First-principles data

(10-10) Zn6Pt3Sr2 surface (#189), 20.0 Å film / r2SCAN meta-GGA / ⟨dNN⟩: 2.647 Å / height difference between the highest and lowest nuclei in the film: 18.14 Å / minimum atomic pair distance r_min: 2.454 Å
ZrHf5Pb2O14 (#6) / r2SCAN meta-GGA / electron band mass: 0.88 m₀
(110) BiInMg surface (#216), 12.4 Å film / HSE06 hybrid DFT (remark: doubtful: it includes the strain energy of another functional's geometry) / specific surface energy: 0.5 J/m²
SrLi2Se2 (#164), neutral V_Sr defect, 30-atom cell / vdW-DF2 (remark: doubtful: the moment doesn't fit the electron count, so bands are partly filled on this k-mesh) / total spin moment ms of the cell: 0.553 μB / largest single-site spin moment (m_max): 0.068 μB
Bi2SnHg, thin film exposing the (11-20) face, about 9 Å thick ({110} on the underlying cubic axes), with Zn for the outermost Hg / HSE06 hybrid DFT / electron work function: 4.4 eV
Rb2HgGeSe4 (I-4), (100) surface, 7.7 Å film / DFT-LDA (remark: doubtful: it includes the strain energy of another functional's geometry) / specific surface energy: 0.2 J/m²
SrLaAg2Ge2 (P-3m1), neutral La interstitial, 24-atom cell / r2SCAN meta-GGA / DOS near EF (about ±0.4 eV): 0.221 states/eV per atom
HfZr2B6 (P6/mmm) / DFT (PBEsol) / DOS near EF (about ±0.4 eV): 0.096 states/eV per atom
In3AlAsSb3 (P3m1), neutral In-on-Sb antisite (site 3 of 3), 32-atom cell, from the pure elements / r2SCAN+SOC (remark: doubtful: it includes the strain energy of another functional's geometry) / defect formation energy: 1.4 eV
RbZnP (P-6m2), (11-20) surface, 8.1 Å film / SG4 / ionization potential: 3.1 eV
C6NH6Br3 (#11), neutral V_C defect (site 6 of 6), 32-atom cell, from the pure elements / PBEsol+D3(BJ) (remark: doubtful: it includes the strain energy of another functional's geometry) / defect formation energy: 3.7 eV
(100) beta-MoB surface (#63), 6.3 Å film / r2SCAN meta-GGA / DOS near EF (about ±0.2 eV): 0.583 states/eV per atom
RuSr2NaO6 (#14), neutral V_Ru defect, 40-atom cell, from the pure elements / MS-PBEl (remark: doubtful: it includes the strain energy of another functional's geometry) / defect formation energy: 9.8 eV
Pt3PdSi8 (#12) / r2SCAN meta-GGA (remark: doubtful: the k-mesh, or the interpolation on it, may be too coarse) / DOS near EF (about ±0.4 eV): 0.308 states/eV per atom
In2CuCa (#63) / r2SCAN meta-GGA / DOS near EF (about ±0.4 eV): 0.306 states/eV per atom
(010) BiSnAu2In surface (#12), 8.9 Å film / MACE-MPA-0 (machine-learned potential) / specific surface energy: 0.5 J/m²
MoI3 (#59), Te_I defect (site 2 of 4), 1 in 24 / DFT-LDA / total spin moment ms of the cell: 1 μB
Hf2AsP (R-3m) / r2SCAN-L (remark: doubtful: it includes the strain energy of another functional's geometry) / ΔEf: -1.2 eV per atom
vacancy-ordered double perovskite SnCs2Br6 (#225) / DFT-LDA / ΔEf: -1.6 eV per atom
pyrite-type RuO2, Si_O defect, 12.5% Si / r2SCAN meta-GGA / lattice parameter a: 4.990 Å / average distance from the impurity site to the 3 nearest atoms: 2.036 Å / ΔV_atom/V_atom: 9.454 %
As3Se4, Sb_As defect (site 1 of 2) in a sheet, 1 in 12 / GAM (remark: doubtful) / DOS near EF (about ±0.4 eV): 0.386 states/eV per atom
(100) NiPt2Fe surface (#119), 5.6 Å film / HSE06 hybrid DFT / computed band gap: 0.0 eV
SnZrS4, isolated sheet / HSE06 hybrid DFT / lattice parameter a: 3.662 Å / lattice constant b: 12.77 Å / geometric thickness (center to center of the outermost atoms): 3.083 Å
Co2ZrSi2 (I4/mmm), Pt substituting for Co, 1 in 10 / r2SCAN+rVV10 / DOS near EF (about ±0.4 eV): 0.488 states/eV per atom
Ag6Pt5 (#8), neutral V_Pt defect (next to 7 Ag and 5 Pt), 33-atom cell / WC / DOS near EF (about ±0.4 eV): 0.595 states/eV per atom
Nb3Te5 (P1), neutral Nb vacancy (site 2 of 6), 32-atom cell, Te-rich / r2SCAN meta-GGA / defect formation energy: -1.7 eV
SnMg2SiN4 (#17), P_N defect (next to 2 Si), 6.25% P / HSE06 hybrid DFT / computed maximum gap around the Fermi energy: 2.049 eV / computed gap between the highest occupied and lowest unoccupied levels: 2.049 eV
(010) fergusonite NbSmO4 surface, 5.5 Å film / DFT (PBEsol) / largest single-site spin moment (m_max): 4.923 μB
Sn4PdLa2 (#6) / r2SCAN meta-GGA / V/N: 27 Å^3/atom
MnTe2 (#164), isolated sheet, 3 layers / HSEsol / largest single-site spin moment (m_max): 4.076 μB
Heusler NbNi2Ga (Fm-3m), (110) surface, 4.2 Å film / DFT-LDA / electron work function: 4.8 eV
Al2Ag2SO3 (#5) / HSE06 hybrid DFT / electron band mass: 0.30 m₀